Calculated properties

crystal, system, functional, remark, result
gas-phase DI process e⁻ + FeBr2(CO)2 → 2e⁻ + FeBr2(CO)⁺ + CO, -, CCSD(T)//ωB97X-D3(BJ), not checked against measurements, thermodynamic threshold energy at 0 K 9.72 eV
"amorphous mixed oxide of indium, gallium and zinc in the atomic proportions 3:2:1", "O atom (bonded to 2 In, 1 Ga and 1 Zn; 3.42 Å from the defect) at an O vacancy (charge 0; the missing O was bonded to 2 In, 1 Ga and 1 Zn; nearest metals In at 1.7 Å, Ga at 1.8 Å, Zn at 2.2 Å, In at 2.4 Å and In at 3.4 Å)", r2SCAN, such values missed their lab check; a learned potential made the glass, C_Q(¹⁷O) 1.52 MHz; asymmetry parameter of the nuclear quadrupole interaction 0.73
Pt diffusion along the coincidence interface of Cu(111) with Ta-terminated WC-type TaN(0001), "4:3 supercell match, relative rotation 30°, with the strain (-0.6% and -0.6%) applied to TaN", r2SCAN, this method missed its lab check; an idealized interface, ΔE_sub of Pt relative to the most stable Pt state there 0.00 eV; substitutional platinum–copper vacancy pair energy relative to the most stable platinum state there 0.51 eV
(101) surface of α-cristobalite SiO2 with 4.9 Q³ silanols/nm², "band of the bend of OH bonded to Hf and Si (mixed with the Hf-O stretch of OH bonded to Hf; the lower in wavenumber of 2 such; one mode per cell) at the reacting site after the step O-Hf(C5H5)(OH)2* + H2O → O-Hf(OH)3* + CpH (earlier: HfCp(NMe2)3 binds at O-H and loses NMe2 as HNMe2, then H2O replaces the grafted group's NMe2 with OH, releasing HNMe2 (twice)), in-plane cell area of 1.6 nm²", r2SCAN+rVV10, "not checked against measurements; the product may have lower forms; less sure, as it couples to atoms that were held", infrared band strength per cell for out-of-plane polarisation 3.4 km/mol
Ir(111) (clean surface), "Al atom (in C2H6Al; bonded to 2 C, and to 3 Ir of the surface) of the adsorbed product of the step AlHMe2 → AlMe2* + H*, 0.98 nm⁻² coverage", PBEsol ΔSCF on r2SCAN+rVV10 geometries, not checked against measurements; the product may have lower forms, "core-level Al 2p3/2 binding-energy shift (relative to Al bonded to H and 2 C in gaseous AlHMe2, after adding the adsorbate-free surface's work function) -1.55 eV"
the second intermediate in the aqueous cleavage of the Si-N bond of Si(OSiH3)(NH2)2-NHSiH3 (a cluster model of silicon oxynitride) by water (helped by NH3), "3 further explicit waters, etchant at 1 mol/L, associative path; at this point: adduct", B3LYP-D4/C-PCM, -, internuclear distance of the scissile Si–N bond to the leaving group 1.751 Å
Ta(110) (clean surface), "Hf atom (in C6H18HfN3; bonded to 3 N, and to Ta of the surface) of the adsorbed product of the step Hf(NMe2)4 → Hf(NMe2)3* + NMe2*, 0.81 nm⁻² coverage", r2SCAN ΔSCF on r2SCAN+rVV10 geometries, not checked against measurements; the product may have lower forms; less sure for a transition metal in a compound, "ΔBE(Hf 4f7/2) + Φ(adsorbate-free surface), relative to Hf coordinated to 4 N in gaseous Hf(NMe2)4 -0.43 eV; initial-state part of the Hf 4f7/2 shift (relative to Hf bonded to 4 N in gaseous Hf(NMe2)4, after adding the adsorbate-free surface's work function) 2.27 eV; final-state (screening) part of the Hf 4f7/2 shift (relative to Hf bonded to 4 N in gaseous Hf(NMe2)4, after adding the adsorbate-free surface's work function) -2.70 eV"
homogeneous gas reaction in which Ti(CH3)Cl3 and SiH2Cl2 swap ligands to yield TiHCl3 and SiHCl2CH3, -, PBE0-D3(BJ)//ωB97X-D3(BJ), not checked against measurements, ΔH_rxn at 298 K 2.8 kJ mol⁻¹